Computed values

Q: What does PBE0-D3(BJ) on r2SCAN+rVV10 geometries give for the reaction Ti-O + NH3 → Ti-NH2 + H-O of one molecule with one Ti-O bond in SrTiO₃ (amorphous) (at one 1.77 Å bond picked for a low transition state, with the attacked Ti bonded to 5 O, and the leaving O to 1 Ti and 3 Sr at angles of 91°, 100° and 147° to the bond) (remark: not checked against measurements; a learned potential made the glass; other bonds change too; the search is unsure in glasses with a metal)?
A: The energy of the molecule beside the bond before it reacts (relative to the free gas and the empty glass) is 0.05 eV.

Q: What does rev-vdW-DF2 on r2SCAN+rVV10 geometries give for the reaction Na-O + H2 → Na-H + H-O of one molecule with one Na-O bond in Na₂Si₂O₅ (amorphous) (at one 2.41 Å bond picked for a low transition state, with the attacked Na bonded to 4 O, and the leaving O to 1 Si and 4 Na at angles of 76°, 89°, 112° and 137° to the bond) (remark: not checked against measurements; a learned potential made the glass; the search is unsure in glasses with a metal)?
A: The energy of the molecule beside the bond before it reacts (relative to the free gas and the empty glass) is 0.22 eV.

Q: What does r2SCAN+rVV10 give for the reaction W-O + HBr → W-Br + H-O of one molecule with one W-O bond in WO₃ (amorphous) (at one 1.69 Å bond picked as typical, with the attacked W bonded to 5 O, and the leaving O to 1 W) (remark: not checked against measurements; a learned potential made the glass; its cells are open ones, with large voids; the search is unsure in glasses with a metal)?
A: The energy of the molecule beside the bond before it reacts (relative to the free gas and the empty glass) is -0.47 eV.

Q: What does r2SCAN+rVV10 give for the reaction Nb-O + NH3 → Nb-NH2 + H-O of one molecule with one Nb-O bond in Nb₂O₅ (amorphous) (at one 3.39 Å bond picked for a low transition state, with the attacked Nb bonded to 5 O, and the leaving O to 2 Nb at angles of 113° and 134° to the bond) (remark: not checked against measurements; a learned potential made the glass; other bonds change too; the search is unsure in glasses with a metal; counted from a lower form of the glass)?
A: The energy of the molecule beside the bond before it reacts (relative to the free gas and the empty glass) is -1.11 eV.

Task: estimate the rev-vdW-DF2 on r2SCAN+rVV10 geometries result for the reaction Si-CH3 + HBr → Si-Br + CH4 of one molecule with one Si-CH3 bond in porous organosilicate glass (SiCOH) with two methyl groups to three Si (modelled as Si27C18O45H54) (at one 1.84 Å bond picked for a low transition state, with the attacked Si bonded to 3 O and 1 C, and the leaving C to 3 H and 1 Si at angles of 111°, 111° and 111° to the bond) (remark: not checked against measurements; the glass is a bond-switching model).
Answer: energy of the molecule beside the bond before it reacts (relative to the free gas and the empty glass) -0.40 eV

Q: What does PBE0-D3(BJ) on r2SCAN+rVV10 geometries give for the reaction Si-O + HBr → Si-Br + H-O of one molecule with one Si-O bond in amorphous Si4O5N2 (at one 1.64 Å bond picked for a low transition state and for a low product, with the attacked Si bonded to 3 O and 1 N, and the leaving O to 2 Si at an angle of 94° to the bond) (remark: not checked against measurements; a learned potential made the glass)?
A: The energy of the molecule beside the bond before it reacts (relative to the free gas and the empty glass) is -0.46 eV.

Q: What does PBE0-D3(BJ) on r2SCAN+rVV10 geometries give for the reaction Al-N + CH3OH → Al-OCH3 + H-N of one molecule with one Al-N bond in AlN (amorphous) (at one 1.9 Å bond picked for a low transition state, with the attacked Al bonded to 4 N, and the leaving N to 5 Al at angles of 85°, 96°, 104° and 133° to the bond) (remark: not checked against measurements; a learned potential made the glass; other bonds change too; the search is unsure in glasses with a metal)?
A: The energy of the molecule beside the bond before it reacts (relative to the free gas and the empty glass) is 2.32 eV.

Q: What does rev-vdW-DF2 on r2SCAN+rVV10 geometries give for the reaction Si-O + HBr → Si-Br + H-O of one molecule with one Si-O bond in methyl-terminated OSG (SiCOH) with Me/Si ≈ 0.33 (Si₃₀C₁₀O₅₅H₃₀ cell) (at one 1.62 Å bond picked as typical, with the attacked Si bonded to 4 O, and the leaving O to 2 Si at an angle of 137° to the bond) (remark: not checked against measurements; the glass is a bond-switching model)?
A: The energy of the molecule beside the bond before it reacts (relative to the free gas and the empty glass) is 0.08 eV.

Q: What does PBE0-D3(BJ) on r2SCAN+rVV10 geometries give for the reaction Si-H + H2 → Si-H + H2 of one molecule with one Si-H bond in silicon-rich amorphous SiN:H containing 13 at.% hydrogen (modeled as Si₅₂N₅₆H₁₆) (at one 1.49 Å bond picked as typical, with the attacked Si bonded to 1 H, 1 N and 2 Si, and the leaving H to 1 Si) (remark: not checked against measurements; the glass is a bond-switching model)?
A: The energy of the molecule beside the bond before it reacts (relative to the free gas and the empty glass) is 0.28 eV.

Task: estimate the PBE0-D3(BJ) on r2SCAN+rVV10 geometries result for the reaction Si-O + CH3OH → Si-OCH3 + H-O of one molecule with one Si-O bond in amorphous SiO2 with one OH group to six Si (modelled as Si36O75H6) (at one 1.61 Å bond picked as typical, with the attacked Si bonded to 4 O, and the leaving O to 2 Si at an angle of 156° to the bond) (remark: not checked against measurements; the glass is a bond-switching model).
Answer: energy of the molecule beside the bond before it reacts (relative to the free gas and the empty glass) -0.42 eV

Task: estimate the PBE0-D3(BJ) on r2SCAN+rVV10 geometries result for the reaction Si-O + H2 → Si-H + H-O of one molecule with one Si-O bond in Hf₂Si₂O₅N₂ (amorphous) (at one 1.66 Å bond picked as typical, with the attacked Si bonded to 2 O and 2 N, and the leaving O to 1 Si and 2 Hf at angles of 92° and 97° to the bond) (remark: not checked against measurements; a learned potential made the glass; the search is unsure in glasses with a metal).
Answer: energy of the molecule beside the bond before it reacts (relative to the free gas and the empty glass) 0.84 eV

Q: What does rev-vdW-DF2 on r2SCAN+rVV10 geometries give for the reaction S-S + HCl → S-Cl + H-S of one molecule with one S-S bond in GeS₂ (amorphous) (at one 2.06 Å bond picked for a low transition state, with the attacked S bonded to 1 S and 1 Ge, and the leaving S to 2 S at an angle of 107° to the bond) (remark: not checked against measurements; a learned potential made the glass)?
A: The energy of the molecule beside the bond before it reacts (relative to the free gas and the empty glass) is -0.11 eV.

Task: estimate the r2SCAN on r2SCAN+rVV10 geometries result for the reaction Te-O + NH3 → Te-NH2 + H-O of one molecule with one Te-O bond in amorphous TeO2 (at one 1.95 Å bond picked for a low transition state, with the attacked Te bonded to 4 O, and the leaving O to 2 Te at an angle of 134° to the bond) (remark: not checked against measurements; a learned potential made the glass).
Answer: energy of the molecule beside the bond before it reacts (relative to the free gas and the empty glass) 0.34 eV

Task: estimate the PBE0-D3(BJ) on r2SCAN+rVV10 geometries result for the reaction Si-O + NH3 → Si-NH2 + H-O of one molecule with one Si-O bond in HfSiO₄ (amorphous) (at one 1.62 Å bond picked as typical, with the attacked Si bonded to 4 O, and the leaving O to 2 Si at an angle of 138° to the bond) (remark: not checked against measurements; a learned potential made the glass; other bonds change too; the search is unsure in glasses with a metal).
Answer: energy of the molecule beside the bond before it reacts (relative to the free gas and the empty glass) -0.19 eV

Q: What does r2SCAN on r2SCAN+rVV10 geometries give for the reaction Al-O + H2 → Al-H + H-O of one molecule with one Al-O bond in LaAlO₃ (amorphous) (at one 1.78 Å bond picked as typical, with the attacked Al bonded to 4 O, and the leaving O to 2 Al and 1 La at angles of 114° and 122° to the bond) (remark: not checked against measurements; a learned potential made the glass; the search is unsure in glasses with a metal)?
A: The energy of the molecule beside the bond before it reacts (relative to the free gas and the empty glass) is 0.25 eV.

Q: What does r2SCAN on r2SCAN+rVV10 geometries give for the reaction Si-O + NH3 → Si-NH2 + H-O of one molecule with one Si-O bond in ZrSiO₄ (amorphous) (at one 1.67 Å bond picked for a low transition state, with the attacked Si bonded to 4 O, and the leaving O to 1 Si and 2 Zr at angles of 98° and 105° to the bond) (remark: not checked against measurements; a learned potential made the glass; other bonds change too; the search is unsure in glasses with a metal)?
A: The energy of the molecule beside the bond before it reacts (relative to the free gas and the empty glass) is -0.80 eV.